According to DFT (PBEsol), ZnIr2W3C (Fd-3m, #227) has a density of 18.09 g/cm³, an energy above competing phases of 235 meV/atom and a states at Fermi level of 0.78 per eV per atom.
According to r2SCAN+rVV10, Ga2CaAs2 (R-3m, #166) has a density of 4.83 g/cm³, an energy above competing phases of -22 meV/atom and a cohesive energy of 3.65 eV/atom. As measured, Ga2CaAs2 (trigonal) has a density of 4.793 g/cm³ (200 K, calculated from X-ray cell).
At the r2SCAN+rVV10 level, Nb4P2S21 (C2, #5) shows a density of 2.95 g/cm³, an energy above competing phases of 0 meV/atom and a cohesive energy of 4.32 eV/atom.
At the r2SCAN meta-GGA level, HfZr3Fe6Al2 (Cm) shows a density of 7.50 g/cm³, an energy above competing phases of 35 meV/atom, a cohesive energy of 5.17 eV/atom and a states at Fermi level of 0.68 per eV per atom.
According to r2SCAN meta-GGA, CdRe4Mo8Sb2 (I4/mmm, #139) has a density of 11.56 g/cm³, an energy above competing phases of 112 meV/atom, a cohesive energy of 5.34 eV/atom and a states at Fermi level of 0.60 per eV per atom.
At the r2SCAN+rVV10 level, Sr7RuBi2 (Cmc21) shows a density of 4.85 g/cm³, an energy above competing phases of 177 meV/atom, a cohesive energy of 2.95 eV/atom and a states at Fermi level of 0.49 per eV per atom.
At the r2SCAN+rVV10 level, Pb2ZrTiO8 (P2/c) shows a density of 7.66 g/cm³, an energy above competing phases of 23 meV/atom and a cohesive energy of 5.61 eV/atom.
At the r2SCAN+rVV10 level, TiZr2Se2 (I4/mmm, #139) shows a density of 6.21 g/cm³, a cohesive energy of 5.65 eV/atom and a states at Fermi level of 0.488 per eV per atom.
According to r2SCAN meta-GGA, SnFe6Sb3 (P6_3/m, #176) has a density of 7.59 g/cm³, an energy above competing phases of 192 meV/atom, a cohesive energy of 3.70 eV/atom and a states at Fermi level of 0.55 per eV per atom.
At the r2SCAN meta-GGA level, GaHfNi2 (P6_3/mmc, #194) shows a density of 10.79 g/cm³, an energy above competing phases of -25 meV/atom, a cohesive energy of 5.25 eV/atom and a states at Fermi level of 0.56 per eV per atom.
According to r2SCAN meta-GGA, AlMg3Te4 (P2/m, #10) has a density of 3.75 g/cm³, an energy above competing phases of 68 meV/atom and a cohesive energy of 3.07 eV/atom.
At the r2SCAN meta-GGA level, Au2BaO4 (I4_1/a, #88) shows a density of 9.18 g/cm³, an energy above competing phases of -226 meV/atom and a cohesive energy of 4.07 eV/atom.
At the optB88-vdW level, TcAs2 (Pnnm, #58) shows a density of 7.68 g/cm³, an energy above competing phases of 47 meV/atom and a states at Fermi level of 0.95 per eV per atom.
According to r2SCAN meta-GGA, SnCu2Br5 (I4/m, #87) has a density of 4.77 g/cm³, an energy above competing phases of 48 meV/atom, a cohesive energy of 2.75 eV/atom and a states at Fermi level of 0.53 per eV per atom.
At the r2SCAN meta-GGA level, Al2Mn (C2/c, #15) (NSP calculation) shows a density of 4.64 g/cm³, a cohesive energy of 3.51 eV/atom and a states at Fermi level of 1.317 per eV per atom.
At the r2SCAN+rVV10 level, lithium aluminum disulfide (P-4m2, #115) shows a density of 2.11 g/cm³ and a cohesive energy of 4.33 eV/atom.